Calculated properties

orthorhombic Ga2VO4 (gallium vanadium oxide) (space group No. 74) by r²SCANh => theoretical bandgap 0.3 eV
monoclinic In31SbSe32S16 (space group No. 8) by HSEsol => theoretical bandgap 2.0 eV
tetragonal CaLa2Se4 (calcium lanthanum selenide) (space group No. 122) by HSE06 hybrid DFT => theoretical direct band gap 2.63 eV, theoretical energy gap including spin-orbit interaction 2.46 eV
wurtzite LiBr by DD-r²SCANH with spin-orbit coupling => energy by which the lowest direct gap exceeds the band gap with the DD-r2SCANH functional 0.00 eV
rhombohedral In3VO6 (indium vanadium oxide) (space group No. 148) by r²SCAN+U => formation enthalpy -2.1 eV per atom
cubic Hf3NbO (hafnium niobium oxide) (space group No. 221) by r2SCAN meta-GGA => V/N 17 Å³ per atom
tetragonal Ho-Ni-Al compound Ho2NiAl8 (space group No. 123), face: (0 0 1), rich: Al by r2SCAN meta-GGA => (001) surface energy γ for the lowest-energy termination at the aluminum-rich limit 1.16 J/m2, work function of the most stable (001) termination in the Al-rich limit 3.08 eV
stannite Cu2HgSnSe4 (space group I-42m), (102) surface by r2SCAN meta-GGA => r2SCAN-calculated energy of nondissociative adsorption of H2O -0.79 eV
orthorhombic BaMn2O4 (barium manganese oxide) (space group No. 57) by r²SCAN+rVV10 => magnetization M 0.0 Bohr magnetons per atom
monoclinic Pt5Ge2 (platinum germanide) (space group No. 15), (010) face by r2SCAN meta-GGA => work function φ 5.2 eV
(111) tetragonal Mg-Au-Hg compound Mg3Au2Hg surface (space group No. 123) by r2SCAN meta-GGA => surface energy 0.8 J/m2
tetragonal AlLi2BO4 (space group No. 82) by r2SCAN meta-GGA => ρ_calc 2.79 g cm⁻³, decomposition energy ΔEd (compound minus competing phases) 41 meV atom⁻¹, cohesive energy 5.76 eV per atom
tetragonal SrGaAlTe4 (strontium gallium aluminum telluride) (space group No. 125) by HSE06 hybrid DFT => theoretical bandgap 1.6 eV
monoclinic MgCu2SiSeS3 (space group No. 8) by HSE06 hybrid DFT => theoretical direct band gap 2.71 eV, theoretical energy gap including spin-orbit interaction 2.70 eV
CaCd7O8 (space group Fmm2) by HSE06 hybrid DFT => formation enthalpy -1.3 eV per atom
V3Mn4Al (space group Pmmm), (100) surface by r2SCAN meta-GGA => surface energy 2.0 J/m2